Crystal & Symmetry & Theory & Result \\
\hline
Ba3 O7 Si2 & R$\bar{3}$c, No. 167 & r²SCAN & computed electronic band gap 2.68 eV \\
C2 Hf1 W1 & I4$_1$/amd, No. 141 & r²SCAN & mean atomic volume 11.2 A^3/atom \\